| Crystal | Space group | System | Functional | Result |
|---|---|---|---|---|
| AgCuAl2 | P-6m2 | - | PBEsol | Θ_D (elastic) 352.2 K |
| zinc-blende GaAs | F-43m | +1.2% uniaxial strain along [110] | LDA | wavenumber of the lowest-lying optical phonon at the Brillouin zone centre (negative if imaginary) 268.1 cm⁻¹ |